| Compound | Symmetry | Method | Result |
|---|---|---|---|
| Li2HgGeS2Te2 | C2 | PBEsol | G_VRH 14.03 GPa; aggregate Young's modulus Y (VRH) 37.15 GPa; Poisson's ratio (Voigt–Reuss–Hill average) 0.324; polycrystalline longitudinal sound velocity 3.267 km s⁻¹; aggregate shear-wave velocity VS 1.666 km s⁻¹ |
| NaGeSb | #160 | PET-OMat-S (machine-learned potential) | G_VRH 15.67 GPa; aggregate Young's modulus Y (VRH) 39.39 GPa; elastic tensor component C11 62.29 GPa; elastic tensor component C12 15.63 GPa; elastic tensor component C13 13.54 GPa; elastic tensor component C33 39.38 GPa |